{"compound": "K2PbP4O12", "space_group": "I-4", "method": "r2SCAN", "average volume per atom [Å³/atom]": 14.9}
{"compound": "Ga3PTe3", "space_group": "C2221, orthorhombic", "method": "HSE06", "average volume per atom [Å³/atom]": 27.7}
{"compound": "Li2AuVS4", "space_group": "P-42m", "method": "r2SCAN", "mass density [g/cm3]": 3.20, "E_compound − E_competing phases [meV per atom]": 42, "cohesive energy [eV atom⁻¹]": 3.84}
{"compound": "SbBO4", "space_group": "I-4, tetragonal", "method": "r2SCAN+rVV10", "magnetic moment [Bohr magnetons per atom]": 0.00}
{"compound": "ZrBrCl2", "space_group": "Cmcm", "method": "r2SCAN+D4", "mass density [g/cm3]": 3.48, "E_compound − E_competing phases [meV per atom]": 6}
{"compound": "orthorhombic CuTe", "method": "r2SCAN", "width of the transparency window above the lowest plasmon [eV]": 0.00, "spectral width of the hyperbolic region [eV]": 2.13, "CIE 1976 a,b chroma": 23, "L*": 67, "colour coordinate a*": 8, "CIELAB yellow-blue coordinate b*": 22}
{"compound": "Tl3SCl", "space_group": "C2/m, monoclinic", "method": "phonons at Γ and the response to a field (r2SCAN+rVV10)", "low-frequency dielectric constant used as input to AMSET": 24.3, "ħω_po [meV]": 20}
{"compound": "Sr2FeRhO4", "space_group": "I4/mmm, tetragonal", "method": "r2SCAN", "E_form [eV atom⁻¹]": -2.08}
{"compound": "matlockite-type PbBrF", "method": "HSE06", "calculated direct band gap [eV]": 3.56}
{"compound": "RaBa3Ta2O9", "space_group": "P-3c1", "method": "r2SCAN+rVV10", "average volume per atom [Å³/atom]": 16.7}
{"compound": "AgTe3", "space_group": "Im-3m, cubic", "method": "r2SCAN", "mass density [g/cm3]": 7.13, "E_compound − E_competing phases [meV per atom]": 28, "cohesive energy [eV atom⁻¹]": 2.43, "density of states at the Fermi energy [per eV per atom]": 0.63}
{"compound": "LiCaAl", "space_group": "Pnma, orthorhombic", "method": "r2SCAN", "solar absorptance of a flat surface [%]": 42, "LSPR quality factor −ε′/ε″ (λ = 350 nm)": 0.92, "reflectance (350 nm) [%]": 60, "visible light transmittance of a film 10 nm thick [%]": 17, "reflectance difference between polarizations at 350 nm [points]": 14, "ratio of the two largest principal plasma energies (smaller/larger)": 0.94}
{"compound": "Na2PbSnF6", "space_group": "R3, rhombohedral", "method": "HSE06", "calculated energy gap [eV]": 4.90}
{"compound": "LiSn2As3O12", "space_group": "Cmm2, orthorhombic", "method": "r2SCAN+rVV10", "average volume per atom [Å³/atom]": 10.1}
{"compound": "KLuZnS3", "space_group": "Cmcm, orthorhombic", "method": "HSE06+D3", "calculated direct band gap [eV]": 3.74, "mass density [g/cm3]": 4.61}
{"compound": "TlNbOF4", "space_group": "C2", "method": "r2SCAN+rVV10", "magnetic moment [Bohr magnetons per atom]": 0.00}
{"compound": "AlSnO(BO3)", "space_group": "Pnma", "system": "temperature: 300", "method": "r2SCAN", "lattice contribution to the thermal conductivity at room temperature, maximized over direction (Boltzmann equation, r2SCAN functional) [W/m·K]": 9.84, "κ_L (avg., isotopically pure, 300 K, r2SCAN-BTE) [W/m·K]": 7.71, "r2SCAN BTE 4ph share of heat-carrying phonon scattering at room temperature [%]": 4, "MFP below which phonons contribute 50% of κ_lat at room temperature (r²SCAN, BTE) [nm]": 61.2}
{"compound": "MoO2F2", "space_group": "Cmcm", "method": "r2SCAN+rVV10", "E_form [eV atom⁻¹]": -2.45, "measured": "MoO2F2 (phase not stated): formation enthalpy -1200 kJ/mol (298 K)"}
{"compound": "CsMnCrBr6", "space_group": "R3, rhombohedral", "method": "r2SCAN+U+rVV10", "closest approach in energy of the top valence band to the next lower band around the VBM [eV]": 0.00, "m_h* along the lightest direction [m_0]": 1.78, "largest principal effective mass of holes [m_0]": 2.51, "VB1–VB2 splitting at the VBM [eV]": 0.03}
{"compound": "ScInBr6", "space_group": "R3, rhombohedral", "method": "r2SCAN+rVV10", "mass density [g/cm3]": 4.35, "E_compound − E_competing phases [meV per atom]": 10, "cohesive energy [eV atom⁻¹]": 3.44}
{"compound": "SrGaC3", "space_group": "P6/mmm, hexagonal", "method": "r2SCAN", "E_form [eV atom⁻¹]": -0.29}
{"compound": "Cd(IO3)2", "space_group": "P21/c", "method": "r2SCAN+D4", "magnetic moment [Bohr magnetons per atom]": 0.00}
{"compound": "NiAl2O4", "space_group": "Imma", "method": "r2SCAN+U", "electron effective mass for density of states calculations [m_0]": 4.54, "closest approach in energy of the next band to the lowest conduction band in the vicinity of the CBM [eV]": 0.04, "minimum directional electron effective mass [m_0]": 2.95, "m*_e along the heaviest axis [m_0]": 11.9, "energy of the next band above the CBM at the same k-point, relative to the CBM [eV]": 0.17, "m*_DOS,h [m_0]": 4.13}
{"compound": "SnS2", "space_group": "Pmmn", "method": "HSE06+D3", "calculated energy gap [eV]": 0.91, "measured": "SnS2 (berndtite, P-3m1): band gap 2.1 eV"}
{"compound": "ZrTaO3(BO3)", "space_group": "R3, rhombohedral", "method": "r2SCAN+rVV10", "remark": "without LO-TO splitting", "highest Γ-point phonon frequency [cm⁻¹]": 1190}
{"compound": "BaIn2Te4", "space_group": "Cccm", "system": "temperature: 300, grain: 50", "method": "r2SCAN", "lattice contribution to the thermal conductivity at room temperature, maximized over direction (Boltzmann equation, r2SCAN functional) [W/m·K]": 1.80, "lattice thermal conductivity along the least conductive direction at room temperature (BTE, r2SCAN) [W/m·K]": 0.97, "κ_ph anisotropy ratio (max/min, 300 K, r2SCAN-BTE)": 1.85, "κ_L (avg., isotopically pure, 300 K, r2SCAN-BTE) [W/m·K]": 1.26, "mean phonon Γ/ω at room temperature (r2SCAN BTE) [%]": 1.9, "off-diagonal share of the lattice thermal conductivity at room temperature from r2SCAN Boltzmann transport [%]": 5}
{"compound": "D022 NbAl3", "space_group": "I4/mmm", "method": "PBEsol, Reuss's bound at 300 K", "B_R (300 K, PBEsol) [GPa]": 129}
{"compound": "Li2HfN2", "space_group": "P-3m1", "method": "HSE06", "calculated energy gap [eV]": 2.90}
{"compound": "AcAsS", "space_group": "P21/m, monoclinic", "method": "r2SCAN+D4", "ν_NQR(⁷⁵As) [MHz]": 124.4}
{"compound": "CsKHfCl6", "space_group": "P63mc", "method": "r2SCAN", "maximum phonon frequency ω_max at the Gamma point (no NAC) [cm⁻¹]": 332, "frequency of the most intense Raman mode in the 120–400 cm⁻¹ range [cm⁻¹]": 332, "scattering efficiency S of the strongest band at Raman shifts from 120 to 400 cm⁻¹ [10⁻⁹ per cm and steradian]": 95.8, "combined scattering efficiency of all Raman peaks from 120 to 400 cm⁻¹ (longitudinal optical phonons omitted) [10⁻⁹ per cm and steradian]": 282.7, "integrated intensity of the strongest Raman peak between 120 and 400 cm⁻¹ relative to the whole spectrum [%]": 32}
{"compound": "Au3NbTe4", "space_group": "Fmm2, orthorhombic", "method": "r2SCAN", "E_form [eV atom⁻¹]": -0.23}
{"compound": "Cs2HfBrCl5", "space_group": "Cm, monoclinic", "method": "DD-r2SCANH with spin-orbit coupling", "difference between the lowest direct and fundamental band gaps (E_dir − E_g) in DD-r2SCANH [eV]": 0.00}